Simulation summary

Compound & Symmetry & Case & Functional & Remark & Result \\
\hline
Dy$_2$RuB$_6$ & Pbam & (0 1 0)-oriented surface, top layer B, then B, B, DyB, Dy and Ru & r2SCAN & - & electron work function 4.6 eV \\
ZrMn$_4$Al$_8$ & I4/mmm & - & r2SCAN & - & magnetization 0.58 T; spin polarization ratio at the Fermi level -42 % \\
M-type YTaO$_4$ & - & O-site Cl (Cl$_\text{O}$), on the 8f position with (x, y, z) = (0.16, 0.29, 0.66) & r²SCAN with HSE06 band edges & further charges may be stable & unpaired-electron count n$_{unp}$ at a net charge of +1 0.00; unpaired-electron count n$_{unp}$ at a net charge of 0 1; unpaired-electron count n$_{unp}$ at a net charge of -1 0.00 \\
Li$_8$Ta$_2$O$_9$ & P$\bar{1}$ & Li-site Dy (Dy$_\text{Li}$), lattice site 2i, frac. coords [0.29, 0.63, 0.05] & r²SCAN with HSE06 band edges & further charges may be stable & emission FWHM at room temperature for hole capture in charge state +1 0.72 eV \\